Calculated properties

Compound	Symmetry	Theory	Calculated energy band gap [eV]
HgAg2SiTeSe3	P1	DD-r2SCANH with spin-orbit coupling	1.62